First-principles data

r2SCAN meta-GGA run on BeCdSi2P4(001) (space group I-4, tetragonal), terminated by a half layer of CdSi, with 2 P beneath, from the bulk band edges finished: ionization potential = 4.82 eV
r2SCAN meta-GGA run on IrGa3(111) (space group P42/mnm, tetragonal), terminated by a half layer of Ga, with Ga beneath finished: surface energy = 0.83 J/m²
HSE06 hybrid DFT run on BiTe2 (space group C2/m), (201) surface, ending in Te over Te and 2 Te, from the bulk band edges finished: electron affinity = 4.80 eV
HSE06 hybrid DFT run on Lu3B5O12 (space group Pmna), Cl on O's site, site 4h at 0 0.24 0.07 finished: transition level above valence band (+1/-1) = 5.86 eV, transition level below conduction band (+1/-1) = 1.30 eV
r2SCAN meta-GGA run on β-gallium(III) oxide (space group C2/m, monoclinic), C-Ge pair (C_O–Ge_Ga) (remark: C_O–Ge_Ga(+5) may not be converged; the host may rearrange around C_O–Ge_Ga(+5)) finished: metastable transition level above valence band (+6/+5) = -0.36 eV, metastable transition level above valence band (+5/+4) = 1.00 eV
DD-RSH-CAM run on cubic perovskite CsCaF3 (space group Pm-3m), interstitial F finished: transition level above valence band (+1/0) = 1.82 eV, transition level below conduction band (+1/0) = 11.08 eV, transition level above valence band (0/-1) = 5.23 eV, transition level below conduction band (0/-1) = 7.67 eV
r2SCAN with HSE06 band edges run on lithium peroxide (space group C2/m, monoclinic), Li vacancy (V_Li) (remark: further charges may be stable) finished: emission width at 300 K (electron capture at charge 0) = 0.87 eV
r2SCAN meta-GGA run on Ta4GaC3(0001) (space group P63/mmc, hexagonal), Ga-terminated, with Ta beneath finished: work function = 4.48 eV
HSE06 hybrid DFT run on Cs4TlSbCl12(101) (space group I41/amd, tetragonal), terminated by Cl (out of SbCl3), with a half layer of Cl, 2 Cs, TlCl3 (out of TlCl4) and Cs2Cl2 beneath, from the bulk band edges finished: electron affinity = 5.38 eV
r2SCAN meta-GGA run on Zr3Al2O (space group P4132, cubic), neutral Al vacancy (V_Al), in the aluminum-rich limit finished: formation energy = 3.39 eV
DD-RSH-CAM run on Mg2Si2As3P (space group C2, monoclinic), Nb at the Si position (Nb_Si) finished: transition level above valence band (+1/0) = 0.72 eV, transition level below conduction band (+1/0) = 1.25 eV, transition level above valence band (0/-1) = 1.62 eV, transition level below conduction band (0/-1) = 0.34 eV
r2SCAN with HSE06 band edges run on Ga7AlO12 (space group P-1), O vacancy, site 2i at 0.45 0.22 0.44 (remark: further charges may be stable) finished: zero phonon line (hole capture at charge 0) = 2.62 eV, relaxation energy (hole capture at charge 0) = 1.30 eV, mean phonon energy (hole capture at charge 0) = 47 meV, lower bound on the Huang Rhys factor (hole capture at charge 0) = 27.4, classical barrier to nonradiative capture (hole capture at charge 0) = 0.34 eV, emission peak if radiative (hole capture at charge 0) = 1.32 eV